Computed values

Task: estimate the rVV10 result for Au2Tl2I3Br5 (P1) (remark: doubtful).
Answer: reciprocal of the direction-averaged inverse hole effective mass 1.233 m_0

Task: estimate the TM result for ScYAl₂N₄ (P2/m).
Answer: reciprocal of the direction-averaged inverse hole effective mass 0.449 m_0

Q: What does PET-OMat-S (machine-learned potential) give for BeHg₄SSe₄ (R3m)?
A: The average volume per atom is 27.2 Å^3/atom.

Q: What does DFT-PBEsol give for Na₂SnZrSe₄ (P2/m) (remark: without LO-TO splitting)?
A: The ω_max(Γ) is 222 cm⁻¹.

Q: What does DFT-PBEsol give for Ti₅W₃ (P4/mmm) (remark: doubtful)?
A: The resistivity ρ at 300 K is 76.6 micro-ohm cm.

Q: What does SCAN give for Cd₆S₂Te₃Se (P1)?
A: The calculated energy band gap is 0.88 eV.

Task: estimate the DFT (LDA) result for LiLuNiSn (F4̄3m) ((001) biaxial strain, ε = -2%).
Answer: average volume per atom 15.2 Å^3/atom

Q: What does DFT-PBEsol give for Al₃AsSb₂ (I4̄m2)?
A: The electron effective mass is 0.13 m_0.